Simulation summary

With r²SCAN ΔSCF, we obtain for an O atom (neighbours In at 2.11 Å (which has 5 O), In at 2.14 Å (5 O), In at 2.33 Å (6 O), In at 2.39 Å (6 O); 2.53 Å from the defect) at an O vacancy (charge +2; the missing O was bonded to 3 In; nearest metals In at 2.3 Å, In at 2.3 Å, In at 2.6 Å, In at 3.0 Å and In at 3.5 Å) in amorphous In2O3 (remark: not checked against measurements; a learned potential made the glass; includes a lasting rearrangement of the glass; without the cell's charged background, about 0.2 eV higher per unit of positive charge) an O 1s BE shift vs. mean O BE of the defect-free film of 0.18 eV.

With HSE06 ΔSCF on r²SCAN geometries, we obtain for an O atom (neighbours In at 2.06 Å (which has 5 O), Zn at 2.13 Å (5 O), In at 2.15 Å (6 O), In at 2.29 Å (7 O)) in amorphous In-Ga-Zn-O (In:Ga:Zn = 4:1:1) (defect-free quenched configuration #7) (remark: not checked against measurements; a learned potential made the glass) an O 1s BE shift vs. mean O BE of the defect-free film of -0.28 eV.

With LAK ΔSCF on r²SCAN geometries, we obtain for an O atom (neighbours In at 2.07 Å (which has 5 O), In at 2.10 Å (5 O), In at 2.12 Å (6 O), Zn at 2.19 Å (4 O)) in amorphous In-Zn oxide (In:Zn = 5:1) (defect-free, quenched sample 4) (remark: not checked against measurements; a learned potential made the glass) an O 1s BE shift vs. mean O BE of the defect-free film of 0.40 eV.

Calculations on an O atom (bonded to 1 H at 0.98 Å, 1 Si at 1.66 Å and 1 Hf at 2.35 Å; bonded to the added H; 0.7 Å into the amorphous SiO2 from the interface) at interstitial H (charge +1; 0.9 Å into the amorphous SiO2 from the interface) in a stack of amorphous HfO2 film on amorphous SiO2 with HSE06 ΔSCF (remark: atoms' shifts narrowly missed their lab check; one small model of the interface; includes this model's interface dipole) yield an O 1s binding energy shift relative to the average inside the defect-free amorphous HfO2 of 3.10 eV.

With HSE06 ΔSCF, we obtain for an O atom (bonded to 3 Zr at 2.12 to 2.25 Å; 2.8 Å from the defect's centre; 4.2 Å into the amorphous ZrO2 from the interface) at an O vacancy (charge 0; 5.5 Å into the amorphous ZrO2 from the interface) in a stack of amorphous ZrO2 on amorphous Al2O3 (remark: atoms' shifts narrowly missed their lab check; one small model of the interface) an O 1s core-level shift relative to the same atom in the defect-free structure of -0.34 eV.

With LAK ΔSCF on r²SCAN geometries, we obtain for a hydroxyl's O at interstitial H (charge -1; with two electrons trapped on metals) in amorphous In-Ga-O with In:Ga = 1:2 (remark: a learned potential made the glass; without the cell's charged background, about 0.2 eV higher per unit of positive charge; some sites may ionize in a larger cell; some sites aren't minima in HSE06; most sites include a lasting rearrangement of the glass; most sites are probably less stable than at charge +1) a mean core-level binding-energy shift ΔEB of O 1s (11 sites bonded to 1 In and 1 Ga, zero at the O average of the defect-free film) of 0.97 eV and a mean core-level binding-energy shift ΔEB of O 1s (7 sites bonded to 1 In and 2 Ga, zero at the O average of the defect-free film) of 1.17 eV.

With PBEsol ΔSCF on HSE06 geometries, we obtain for an O atom (bonded to 1 H at 0.97 Å and 3 Al at 1.91 to 1.99 Å; bonded to the added H; 4.6 Å into the amorphous Al2O3 from the interface) at interstitial H (charge +1; 3.6 Å into the amorphous Al2O3 from the interface) in a stack of amorphous Al2O3 on amorphous In3GaZn2O8 (remark: atoms' shifts narrowly missed their lab check; one small model of the interface; includes a wider rearrangement of the stack) an O 1s binding energy shift relative to the average inside the defect-free amorphous Al2O3 of 2.16 eV, an O 1s binding energy shift due to initial-state effects, relative to the line averaged over the interior of the amorphous Al2O3 before the defect is introduced of 1.73 eV and a final-state contribution to the O 1s core-level shift relative to the mean line inside defect-free amorphous Al2O3 of 0.43 eV.

With r²SCAN ΔSCF, we obtain for an O atom (bonded to 2 Hf at 2.12 to 2.23 Å and 2 Zr at 2.20 to 2.33 Å; 3.2 Å from the defect's centre; 4.0 Å into the orthorhombic Hf0.5Zr0.5O2 from the electrode's outer plane that the polarization points towards) at interstitial O (1.9 Å into the orthorhombic Hf0.5Zr0.5O2 from the electrode's outer plane that the polarization points towards) in a stack of W(001)/Hf0.5Zr0.5O2 (orthorhombic)/W(001) + 6.0 O/nm² (remark: atoms' shifts narrowly missed their lab check; one small model of the interface; the stack has a lower, rebuilt form; includes a wider rearrangement of the stack) an O 1s core-level shift relative to the same atom in the defect-free structure of -0.53 eV.

With LAK ΔSCF on r²SCAN geometries, we obtain for an O atom (neighbours Ga at 1.85 Å (which has 4 O), Ga at 1.85 Å (4 O), Zn at 1.99 Å (5 O)) in amorphous Ga-Zn-O with Ga:Zn = 5:1 (defect-free quenched configuration #6) (remark: not checked against measurements; a learned potential made the glass) an O 1s BE shift vs. mean O BE of the defect-free film of -0.01 eV.

Calculations on an O atom (bonded to 2 Si at 1.62 to 1.64 Å with an angle of 140°; 4.1 Å from the defect's centre; 0.6 Å into the amorphous SiO2 from the interface) at a Si vacancy with added H (charge -1; 3.0 Å into the Si from the interface) in a stack of SiO2 on Si(001) (model 3) with r²SCAN ΔSCF on HSE06 geometries (remark: atoms' shifts narrowly missed their lab check; one small model of the interface; atoms move off their sites) yield an O 1s binding energy shift relative to the average inside the defect-free amorphous SiO2 of -1.23 eV.

Calculations on a nitrogen substitutional on oxygen adjacent to a nitrogen substitutional on oxygen in quartz-type germanium dioxide (charge 0, atom: O with 2 Ge at 1.77 Å, 2.4 Å from the defect) with r²SCAN ΔSCF (remark: such values missed their lab check) yield a change in oxygen 1s binding energy from its perfect-crystal value of 0.15 eV, an initial-state term of ΔEB(O 1s) (defective minus perfect crystal) of 0.27 eV and a final-state relaxation contribution to the O 1s BE shift from the perfect-lattice value of -0.12 eV.

With r²SCAN ΔSCF, we obtain for an O atom (neighbours Ga at 1.79 Å (which has 4 O), Zn at 1.97 Å (4 O), In at 2.06 Å (5 O); 2.7 Å from the defect) at an O vacancy (charge +2; the missing O was bonded to 2 Ga and 1 Zn; nearest metals Zn at 2.6 Å, Ga at 2.9 Å, Ga at 3.0 Å, Zn at 3.1 Å and Zn at 3.2 Å) in amorphous In-Ga-Zn-O (In:Ga:Zn = 1:1:2) (remark: not checked against measurements; a learned potential made the glass; includes a lasting rearrangement of the glass; without the cell's charged background, about 0.2 eV higher per unit of positive charge) an O 1s BE shift vs. mean O BE of the defect-free film of 0.87 eV.